With r2SCAN with HSE06 band edges, we obtain for an O interstitial in CaTi2O4-type magnesium aluminate (growth conditions giving the lowest defect formation energy) (remark: further charges may be stable) an E_form (E_F at midgap) of 3.92 eV. With r2SCAN with HSE06 band edges, we obtain for Ca on the Ge site in post-titanite CaGe2O5 (lattice site 4h, frac. coords 0.11 0.65 0.5, in the growth limit where the defect forms most readily) (remark: further charges may be stable) an E_form (E_F at midgap) of 4.39 eV.